DFT results

| Formula | Space group | Case | Theory | Remark | Result |
|---|---|---|---|---|---|
| FeCd$_2$SeTe$_2$ | C2/m, #12 | on the lattice of FeGe2SeTe2 | HSE06 hybrid DFT | doubtful: the cell's symmetry or starting geometry may have kept it from a lower structure | largest atomic spin magnetic moment 3.424 μ_B |
| Zr$_2$Al$_3$Ni | R$\bar{3}$m, #166 | - | rVV10 | - | near-Fermi-level density of states (DOS, window half-width ≈ 0.2 eV) 1.007 states/eV per atom |